- O7 Si1 Sn1 Y2 (No. 8): HSEsol calculated E_g^dir 5.565 eV
- Pt2 S6 Sn1 (No. 164), +1% isotropic strain within the (0001) plane: GLLB-SC calculated E_g^dir 1.291 eV